We ran DFT (r2SCAN) on MAX-phase Ti2CGe (+1.5% [0001] uniaxial strain) and found that its total energy per atom referenced to zero strain is 2.393 meV atom⁻¹ and its uniaxial stress (tension positive) is 3.838 GPa.

We ran PET-OMAD-S (machine-learned potential) on hcp Hf (P63/mmc) (+1.5% shear strain between [0001] and [11-20]) and found that its total energy per atom referenced to zero strain is 0.584 meV atom⁻¹ and its tangential stress is 0.594 GPa.

We ran DFT (PBE) on tetragonal ScGaAl2N4 (P-42m) ((001) plane strained biaxially by +3.6%) and found that its total energy per atom referenced to zero strain is 17.05 meV atom⁻¹ and its mean in-plane normal stress in the tension-positive convention is 6.066 GPa.

When B1 CdO (+1.6% [111] uniaxial strain) is calculated with PET-MAD-S 1.6 (machine-learned potential), the total energy per atom referenced to zero strain is 1.522 meV atom⁻¹ and the uniaxial stress (tension positive) is 2.393 GPa.

When rock-salt TiN (Fm-3m) ((110) plane strained biaxially by +0.5%) is calculated with MEAM (force field), the total energy per atom referenced to zero strain is 0.893 meV atom⁻¹ and the mean in-plane normal stress in the tension-positive convention is 2.957 GPa.

We ran Tersoff (force field) on tetragonal Ge3Si (P-4m2) (+4.5% [001] uniaxial strain) and found that its total energy per atom referenced to zero strain is 15.22 meV atom⁻¹ and its uniaxial stress (tension positive) is 4.965 GPa.

We ran WC on cubic perovskite KMgF3 ((001) plane strained biaxially by +1.6%) and found that its total energy per atom referenced to zero strain is 2.597 meV atom⁻¹ and its mean in-plane normal stress in the tension-positive convention is 2.245 GPa.

We ran DFT (PBE) on trigonal BeZnS2 (P3m1) ((0001) plane strained biaxially by -3%) and found that its total energy per atom referenced to zero strain is 18.08 meV atom⁻¹ and its mean in-plane normal stress in the tension-positive convention is -5.571 GPa.

When orthorhombic BN (Fmm2) (+1% biaxial strain parallel to (010), zero out-of-plane strain) is calculated with rev-vdW-DF2, the total energy per atom referenced to zero strain is 5.768 meV atom⁻¹ and the mean in-plane normal stress in the tension-positive convention is 10.19 GPa.

When cubic GaAs ([110], [001] shear strain component = +1.5%) is calculated with PBE+D3, the total energy per atom referenced to zero strain is 0.917 meV atom⁻¹ and the tangential stress is 0.810 GPa.

We ran WC on griceite (LiF) (+2% biaxial strain parallel to (111), zero out-of-plane strain) and found that its total energy per atom referenced to zero strain is 2.935 meV atom⁻¹ and its mean in-plane normal stress in the tension-positive convention is 3.346 GPa.

We ran DFT (PBEsol) on antifluorite Rb2S (Fm-3m) (uniaxially strained by +2.25% along [001], zero transverse strain) and found that its total energy per atom referenced to zero strain is 0.718 meV atom⁻¹ and its uniaxial stress (tension positive) is 0.699 GPa.

We ran SevenNet-l3i5 (machine-learned potential) on NiAs-type SnCu ((0001) plane strained biaxially by +1.2%) and found that its total energy per atom referenced to zero strain is 1.940 meV atom⁻¹ and its mean in-plane normal stress in the tension-positive convention is 1.320 GPa.

When zinc-blende BP ([110], [001] shear strain component = +2.25%) is calculated with SevenNet-l3i5 (machine-learned potential), the total energy per atom referenced to zero strain is 1.278 meV atom⁻¹ and the tangential stress is 1.562 GPa.

We ran DFT (PBEsol) on B1 BaS (-2.4% biaxial strain parallel to (110), zero out-of-plane strain) and found that its total energy per atom referenced to zero strain is 14.43 meV atom⁻¹ and its mean in-plane normal stress in the tension-positive convention is -2.974 GPa.

We ran DFT (r2SCAN) on body-centered tetragonal In (+1.2% [100] uniaxial strain) (remark: doubtful: the k-mesh, or the interpolation on it, may be too coarse) and found that its total energy per atom referenced to zero strain is -0.485 meV atom⁻¹ and its uniaxial stress (tension positive) is -0.106 GPa.

We ran CHGNet 0.3.0 (machine-learned potential) on cubic Ta (Im-3m) ((001) plane strained biaxially by -0.5%) and found that its total energy per atom referenced to zero strain is 0.315 meV atom⁻¹ and its mean in-plane normal stress in the tension-positive convention is -0.547 GPa.

We ran PET-OMAD-S (machine-learned potential) on tetragonal AlBN2 (P-4m2) ((110) plane strained biaxially by -2%) and found that its total energy per atom referenced to zero strain is 9.117 meV atom⁻¹ and its mean in-plane normal stress in the tension-positive convention is -9.426 GPa.

When cristobalite-type BPO4 (I-4) ((100) plane strained biaxially by +1.5%) is calculated with DFT (PBEsol), the total energy per atom referenced to zero strain is 2.672 meV atom⁻¹ and the mean in-plane normal stress in the tension-positive convention is 2.818 GPa.

We ran PET-OMat-S (machine-learned potential) on Pd (Fm-3m) (+1.2% uniaxial strain along [001]) and found that its total energy per atom referenced to zero strain is 0.304 meV atom⁻¹ and its uniaxial stress (tension positive) is 0.536 GPa.

We ran GFN1-xTB (tight binding) on cubic AlP ((001) plane strained biaxially by +1%) and found that its total energy per atom referenced to zero strain is 1.328 meV atom⁻¹ and its mean in-plane normal stress in the tension-positive convention is 0.956 GPa.

We ran PET-MAD-S 1.6 (machine-learned potential) on fcc Ir (Fm-3m) ((001) plane strained biaxially by +1.5%) and found that its total energy per atom referenced to zero strain is 10.02 meV atom⁻¹ and its mean in-plane normal stress in the tension-positive convention is 7.441 GPa.

We ran Vashishta (force field) on zinc-blende InP (F-43m) (-1.5% biaxial strain parallel to (001), zero out-of-plane strain) and found that its total energy per atom referenced to zero strain is 5.925 meV atom⁻¹ and its mean in-plane normal stress in the tension-positive convention is -2.604 GPa.

When cubic ZrN (-2.25% biaxial strain parallel to (001), zero out-of-plane strain) is calculated with PET-OMat-S (machine-learned potential), the total energy per atom referenced to zero strain is 24.91 meV atom⁻¹ and the mean in-plane normal stress in the tension-positive convention is -15.68 GPa.